We ran HSE06 on Y3LuS4Te2 [No. 5] (remark: doubtful: it includes the strain energy of another functional's geometry) and found that its Lu2S2Te–Y2S2Te mixing energy (Immm endmembers as reference) is 0.680 meV per atom.